Calculated properties

- NiAlS2 (I-42d): mBEEF mean density of states in a window of roughly ±0.2 eV centred on E$_{F}$ 0.319 states/eV per atom, spin polarisation of the electronic states near the Fermi level -99.93 %, largest atomic spin magnetic moment 0.877 μ_B
- HfPt2Cu (I4/mmm), (100) surface, 5.9 Å film: HSE06 hybrid DFT mean density of states in a window of roughly ±0.2 eV centred on E$_{F}$ 0.677 states/eV per atom
- ScNiSn(10$\bar{1}$0) (P$\bar{6}$2m, #189), 18.5 Å film: HSE06 hybrid DFT mean density of states in a window of roughly ±0.2 eV centred on E$_{F}$ 0.395 states/eV per atom
- Ta3V2C5, (100) film, about 9 Å thick ({211} on the underlying cubic axes), with W for the outermost Ta: OFR2 mean density of states in a window of roughly ±0.2 eV centred on E$_{F}$ 0.438 states/eV per atom
- Ca$_{8}$Y(001) (I4/mmm, #139), 5.4 Å film: DFT (PBEsol) (remark: doubtful) mean density of states in a window of roughly ±0.2 eV centred on E$_{F}$ 1.532 states/eV per atom
- NbPtS$_{2}$Se$_{2}$ (Pm, #6), nanosheet, 5 layers: r2SCAN+D3(BJ)+SOC mean density of states in a window of roughly ±0.2 eV centred on E$_{F}$ 0.517 states/eV per atom
- Ca$_{3}$Ni$_{2}$Ga$_{3}$(010) (C2/m, #12), 4.1 Å film: DFT (PBEsol) (remark: doubtful) mean density of states in a window of roughly ±0.2 eV centred on E$_{F}$ 0.727 states/eV per atom
- BaPb$_{3}$(0001) (R$\bar{3}$m, #166), 5.7 Å film: r2SCAN meta-GGA mean density of states in a window of roughly ±0.2 eV centred on E$_{F}$ 0.479 states/eV per atom
- Ru2PtNi (R3m), (11-20) surface, 6.7 Å film: DFT (PBEsol) mean density of states in a window of roughly ±0.2 eV centred on E$_{F}$ 1.422 states/eV per atom
- SrZrPd$_{2}$(110) (P4/mmm, #123), 4.8 Å film: DFT-LDA (remark: doubtful) mean density of states in a window of roughly ±0.2 eV centred on E$_{F}$ 0.629 states/eV per atom
- Sr$_{2}$CoPtO$_{6}$ (I4/m, #87): DFT-LDA mean density of states in a window of roughly ±0.2 eV centred on E$_{F}$ 0.672 states/eV per atom, spin polarisation of the electronic states near the Fermi level -46.62 %, largest atomic spin magnetic moment 1.692 μ_B
- Ti$_{4}$AlSnC$_{2}$ (P$\bar{6}$m2, #187): DFT-LDA mean density of states in a window of roughly ±0.2 eV centred on E$_{F}$ 0.363 states/eV per atom
- Y$_{3}$Ru$_{2}$In(110) (P4/mmm, #123), 9.7 Å film: HSE06 hybrid DFT mean density of states in a window of roughly ±0.2 eV centred on E$_{F}$ 0.591 states/eV per atom
- LaScPd$_{2}$Ga$_{2}$(10$\bar{1}$0) (P$\bar{3}$m1, #164), 7.7 Å film: HSE06 hybrid DFT mean density of states in a window of roughly ±0.2 eV centred on E$_{F}$ 0.632 states/eV per atom
- Ti$_{2}$Sn(001) (I4/mmm, #139), 18.0 Å film: r2SCAN meta-GGA mean density of states in a window of roughly ±0.2 eV centred on E$_{F}$ 1.392 states/eV per atom
- Ta3TiC4 (R-3m), (11-20) surface, 4.7 Å film: HISS mean density of states in a window of roughly ±0.2 eV centred on E$_{F}$ 0.316 states/eV per atom